| Compound | Space group | Case | Functional | Result | experimental value |
|---|---|---|---|---|---|
| Hg4TeS3 | P-43m | - | PBEsol+D3(BJ) | speed of sound (shear waves, polycrystal) 1.203 km/s; θD^el 135.9 K | - |
| TiPtSi | F-43m | - | HSE06 | calculated largest energy gap near the Fermi level 1.671 eV; calculated gap between the highest occupied and lowest unoccupied levels 1.671 eV | - |
| γ-TiCu | - | (001) slab, 11.7-Å-thick slab | rev-vdW-DF2 | WF 3.84 eV | - |
| lead selenide (PbSe) | Cmcm | two-dimensional (2D) nanosheet, 3-layer stack | rev-vdW-DF2 | calculated smallest valence-to-conduction band gap at the same k-point 0.956 eV | bulk PbSe (rocksalt, Fm-3m): smallest direct gap 0.29 eV (300 K, direct) |
| TiSnGe2O8 | Cmmm | point defect V_{O}[0] (next to 2 Ge and 1 Ti), 24-atom cell, μi = μi(pure element) | LDA | formation energy E_f 4.91 eV | - |
| LiAuO | I4/mmm | - | PBE | cell parameter a 9.191 Å; lattice constant c 3.937 Å | - |
| alpha-quartz silica | - | - | PBEsol | cell parameter a 4.958 Å; lattice constant c 5.453 Å; crystal density 2.578 g/cm3; mean nearest-neighbour distance 1.621 Å; shortest interatomic contact 1.621 Å | a = 4.913 Å (low quartz (α-quartz)), density 2.65 g/cm³ (α-quartz (low quartz)) |
| NbRu2Al | P4/mmm | point defect V_{Al}[0], 32-atom simulation cell | r2SCAN | D(E) averaged from about 0.4 eV below to about 0.4 eV above EF 0.266 states/eV per atom | - |